Simulation summary

compound; system; theory; remark; fragmentation energy at 0 K [eV]
Br⁻ formation from gas-phase SOBr⁻ by neutral loss of SO; -; ωB97M-V//ωB97X-D3(BJ); "not checked against measurements; a ground state's spin is unsure"; 0.53
gas-phase dissociation ZrCl4(OMe2)⁻ → ZrCl3(OMe2) + Cl⁻; -; ωB97M-V//ωB97X-D3(BJ); not checked against measurements; 2.48
gas-phase dissociation SnCl4(thf)⁻ (in loosely held pieces) → SnCl3(thf) + Cl⁻; thf: tetrahydrofuran; ωB97M-V//ωB97X-D3(BJ); not checked against measurements; 2.05
gas-phase dissociation MoO2(NEtMe)⁺ → MoO2 + NEtMe⁺ (rearranged); -; ωB97M-V//ωB97X-D3(BJ); not checked against measurements; 0.98
dissociation of gaseous ZrH2F⁺ into ZrH2 and F⁺; -; ωB97M-V//ωB97X-D3(BJ); not checked against measurements; 16.85
dissociation of gaseous GeHF2Cl⁺ into GeF2Cl and H⁺; -; ωB97M-V//ωB97X-D3(BJ); not checked against measurements; 4.91
breakup of free SnH2(CF3)⁺ into the CF3⁺ fragment ion and its neutral partner SnH2; -; ωB97M-V//ωB97X-D3(BJ); not checked against measurements; 2.63
IrOCl2⁺ → IrCl2⁺ + O (gas phase); -; ωB97M-V//ωB97X-D3(BJ); not checked against measurements; 4.25
gas-phase dissociation AlH2(tBu)⁺ → AlH(tBu)⁺ + H; -; ωB97M-V//ωB97X-D3(BJ); not checked against measurements; 1.83
anion fragmentation (Rh(OH)2⁻ → Rh(OH) + OH⁻, gas phase); -; ωB97M-V//ωB97X-D3(BJ); not checked against measurements; 3.46
dissociation of gaseous RuHF2⁺ into RuF2 and H⁺; -; ωB97M-V//ωB97X-D3(BJ); not checked against measurements; 5.19
gas-phase dissociation Ga(O)Me⁻ → GaO + CH3⁻; -; ωB97M-V//ωB97X-D3(BJ); not checked against measurements; 3.34
the gas-phase dissociation SBr⁻ → S + Br⁻; -; ωB97M-V//ωB97X-D3(BJ); not checked against measurements; 1.78
gas-phase dissociation WCp2H2⁺ → WCpH2 + Cp⁺; -; ωB97M-V//ωB97X-D3(BJ); "not checked against measurements; a ground state's spin is unsure"; 7.66
gas-phase dissociation TeH(SiMe3)⁺ → Te(SiMe3) + H⁺; -; ωB97M-V//ωB97X-D3(BJ); not checked against measurements; 8.26
the gas-phase dissociation ZrF2(NMe2)2⁻ → ZrF(NMe2)2⁻ + F; -; ωB97M-V//ωB97X-D3(BJ); "not checked against measurements; the ion is at best metastable; a dipole-bound anion wouldn't show in this basis"; 6.44
the gas-phase dissociation FeO⁺ → Fe + O⁺; -; ωB97M-V//ωB97X-D3(BJ); "not checked against measurements; the double hybrid and the other functionals disagree"; 8.94
unimolecular decomposition GeF(NH2)2⁻ → NH2 + GeF(NH2)⁻ in vacuum; -; ωB97M-V//ωB97X-D3(BJ); not checked against measurements; 3.40
the gas-phase dissociation GeF4(thf)⁺ (in loosely held pieces) → GeF4 + THF⁺; thf: tetrahydrofuran; ωB97M-V//ωB97X-D3(BJ); not checked against measurements; 0.19
gas-phase dissociation SiCl(OMe)2⁻ → SiCl(OMe) + OCH3⁻; -; ωB97M-V//ωB97X-D3(BJ); not checked against measurements; 3.36
unimolecular decomposition Fe(CO)3(PH3)⁻ → CO + Fe(CO)2(PH3)⁻ in vacuum; -; ωB97M-V//ωB97X-D3(BJ); "not checked against measurements; the double hybrid and the other functionals disagree; a ground state's spin is unsure"; 1.96
the gas-phase dissociation SiH(NH2)2⁻ → SiH(NH2)⁻ + NH2; -; ωB97M-V//ωB97X-D3(BJ); not checked against measurements; 3.69
gas-phase dissociation Mo(iPr)Cl5⁻ → Mo(iPr)Cl4⁻ + Cl; -; ωB97M-V//ωB97X-D3(BJ); "not checked against measurements; far from the other functionals"; 1.84
gas-phase dissociation HfCp2(OMe)2⁺ → HfCp(OMe)2 + Cp⁺; -; ωB97M-V//ωB97X-D3(BJ); not checked against measurements; 4.42
gas-phase dissociation Ti(NHMe)4⁻ → Ti(NHMe)3 + NHMe⁻; -; ωB97M-V//ωB97X-D3(BJ); not checked against measurements; 3.30
gas-phase dissociation GeMe2Cl2⁺ → GeMe2Cl + Cl⁺; -; ωB97M-V//ωB97X-D3(BJ); not checked against measurements; 7.17
gas-phase dissociation (SiMe2OMe)2O⁺ (rearranged) → CH3Si(O)(CH3)OCH3 + SiMe2(OMe)⁺; parent molecule: 1,3-dimethoxytetramethyldisiloxane; ωB97M-V//ωB97X-D3(BJ); not checked against measurements; 3.41
gas-phase dissociation IrH(chd)⁻ → Ir(chd)⁻ + H; chd: 1,3-cyclohexadiene; ωB97M-V//ωB97X-D3(BJ); not checked against measurements; 3.73
the gas-phase dissociation GaF3⁻ → GaF2 + F⁻; -; ωB97M-V//ωB97X-D3(BJ); not checked against measurements; 3.59
[SbCl3(OH2)]⁻ (loose complex) → Cl⁻ + SbCl2(OH2) in the gas phase; -; ωB97M-V//ωB97X-D3(BJ); not checked against measurements; 1.76
the gas-phase dissociation RuBr2⁻ → RuBr + Br⁻; -; ωB97M-V//ωB97X-D3(BJ); not checked against measurements; 2.76
gas-phase dissociation ZrCp2Me2⁻ → ZrCp2Me⁻ + CH3; -; ωB97M-V//ωB97X-D3(BJ); "not checked against measurements; a ground state's spin is unsure"; 2.65